OFR2 run on YNbS4 (space group P2/c, no. 13) finished: cell volume per atom = 21 Å³/atom
PET-OMat-S (machine-learned potential) run on ordered Cs1.5K0.5AuAs0.5P0.5 (space group Pm, no. 6), -2% (001) biaxial strain finished: cell volume per atom = 36 Å³/atom